Calculated properties

[r2SCAN meta-GGA] Bi3ScS6 (P2_1/m, monoclinic): density = 6.05 g/cm³, energy above competing phases = 49 meV/atom, cohesive energy = 3.68 eV/atom
[r2SCAN meta-GGA] AgAlSeS (I212121): density = 4.47 g/cm³, energy above competing phases = 4 meV/atom, cohesive energy = 3.81 eV/atom
[r2SCAN+rVV10] Hg2Tl7 (C2/m, monoclinic): density = 11.90 g/cm³, energy above competing phases = 7 meV/atom, cohesive energy = 1.98 eV/atom, states at Fermi level = 0.41 per eV per atom
[rev-vdW-DF2] RbCaSb (P4/nmm, tetragonal): density = 3.42 g/cm³, energy above competing phases = -72 meV/atom
[r2SCAN+rVV10] Sc3Pt2 (I4/mmm): density = 9.31 g/cm³, energy above competing phases = 91 meV/atom, cohesive energy = 6.02 eV/atom, states at Fermi level = 0.52 per eV per atom
[r2SCAN meta-GGA] BiGa2Al(BO3)4 (C2, monoclinic): density = 5.30 g/cm³, energy above competing phases = 8 meV/atom, cohesive energy = 5.93 eV/atom
[r2SCAN meta-GGA] Sc3Ge (Pm-3m, cubic): density = 4.15 g/cm³, energy above competing phases = 154 meV/atom, cohesive energy = 4.45 eV/atom, states at Fermi level = 0.56 per eV per atom
[r2SCAN meta-GGA] Co3Te8 (R-3, rhombohedral): density = 7.69 g/cm³, energy above competing phases = 39 meV/atom, cohesive energy = 3.04 eV/atom, states at Fermi level = 0.18 per eV per atom
[r2SCAN meta-GGA] HfNbFe4 (F-43m, cubic): density = 9.74 g/cm³, energy above competing phases = 16 meV/atom, cohesive energy = 5.37 eV/atom, states at Fermi level = 0.72 per eV per atom
[r2SCAN meta-GGA] Tm5Co2Au (I4/mcm, tetragonal): density = 10.95 g/cm³, states at Fermi level = 0.62 per eV per atom
[r2SCAN meta-GGA] AlGeP (R3m, rhombohedral): density = 3.38 g/cm³, energy above competing phases = 67 meV/atom, cohesive energy = 4.05 eV/atom
[r2SCAN+rVV10] MgHfO3 (magnesium hafnate) (R-3, rhombohedral): density = 7.33 g/cm³, energy above competing phases = 65 meV/atom, cohesive energy = 6.87 eV/atom